Simulation summary

CaFeNiSi2 in I-4m2
functional: GGA-PBEsol
wavenumber of the lowest-lying optical phonon at the Brillouin zone centre (negative if imaginary): 211.3 1/cm

Ti2RuAl3 in P63/mmc
functional: GGA-PBEsol
wavenumber of the lowest-lying optical phonon at the Brillouin zone centre (negative if imaginary): 94.74 1/cm

Ti2Ru3Ga in P-3m1
functional: GGA-PBEsol
wavenumber of the lowest-lying optical phonon at the Brillouin zone centre (negative if imaginary): 101.6 1/cm

Rh2In3 in P-3m1
functional: GGA-PBEsol
wavenumber of the lowest-lying optical phonon at the Brillouin zone centre (negative if imaginary): 105.0 1/cm

CuSnSb in P3m1
functional: r²SCAN
wavenumber of the lowest-lying optical phonon at the Brillouin zone centre (negative if imaginary): 92.04 1/cm

Y3ScIr4 in P4/mmm
functional: PET-OMat-S (machine-learned potential)
wavenumber of the lowest-lying optical phonon at the Brillouin zone centre (negative if imaginary): 52.48 1/cm

RbIrPoO6 in P312
functional: GGA-PBEsol
wavenumber of the lowest-lying optical phonon at the Brillouin zone centre (negative if imaginary): 67.78 1/cm

Hf2Pt2S3Se5 in Cm
functional: PET-OMat-S+D3(BJ) (machine-learned potential)
wavenumber of the lowest-lying optical phonon at the Brillouin zone centre (negative if imaginary): 58.83 1/cm

CaAs2 in Pnma
functional: PET-OMAD-S (machine-learned potential)
wavenumber of the lowest-lying optical phonon at the Brillouin zone centre (negative if imaginary): 45.60 1/cm

CsBiSTe in R3m
functional: PET-OMat-S (machine-learned potential)
wavenumber of the lowest-lying optical phonon at the Brillouin zone centre (negative if imaginary): 38.37 1/cm

PdAu2Sn2 in C2/c
functional: PET-OMat-S (machine-learned potential)
wavenumber of the lowest-lying optical phonon at the Brillouin zone centre (negative if imaginary): 27.41 1/cm

TiNb2N3 in P-6m2
functional: SevenNet-0 (machine-learned potential)
wavenumber of the lowest-lying optical phonon at the Brillouin zone centre (negative if imaginary): 124.0 1/cm

Rh3Sn4 in R-3m
functional: SevenNet-l3i5 (machine-learned potential)
wavenumber of the lowest-lying optical phonon at the Brillouin zone centre (negative if imaginary): 63.84 1/cm

ScClI2 in C2/m
functional: rVV10
wavenumber of the lowest-lying optical phonon at the Brillouin zone centre (negative if imaginary): 43.05 1/cm

TiGeTe4 in Cmc21
functional: SevenNet-0+D3(BJ) (machine-learned potential)
wavenumber of the lowest-lying optical phonon at the Brillouin zone centre (negative if imaginary): 17.59 1/cm

FePdSb4 in P21/c
functional: PET-OMat-S (machine-learned potential)
wavenumber of the lowest-lying optical phonon at the Brillouin zone centre (negative if imaginary): 45.88 1/cm

InSiS3 in C2/m
functional: PET-OMat-S+D3(BJ) (machine-learned potential)
wavenumber of the lowest-lying optical phonon at the Brillouin zone centre (negative if imaginary): 38.85 1/cm

FeCo3Ge in Cmcm
functional: r²SCAN
wavenumber of the lowest-lying optical phonon at the Brillouin zone centre (negative if imaginary): 69.41 1/cm

Pd3Sn4 in R-3m
functional: GGA-PBEsol
wavenumber of the lowest-lying optical phonon at the Brillouin zone centre (negative if imaginary): 61.54 1/cm

GdNi4As2 in P42/mnm
functional: SevenNet-l3i5 (machine-learned potential)
wavenumber of the lowest-lying optical phonon at the Brillouin zone centre (negative if imaginary): 76.51 1/cm

Sc4TiN4 in I4/m
functional: PET-OMat-S (machine-learned potential)
wavenumber of the lowest-lying optical phonon at the Brillouin zone centre (negative if imaginary): 226.3 1/cm

Zr3RuRh2 in P-3m1
functional: GGA-PBEsol
wavenumber of the lowest-lying optical phonon at the Brillouin zone centre (negative if imaginary): 84.24 1/cm

HfZr3Sb2P2 in P3m1
functional: PET-OMat-S (machine-learned potential)
wavenumber of the lowest-lying optical phonon at the Brillouin zone centre (negative if imaginary): 83.34 1/cm

MoPt5Cu4 in P4/mmm
functional: GGA-PBEsol
wavenumber of the lowest-lying optical phonon at the Brillouin zone centre (negative if imaginary): 44.10 1/cm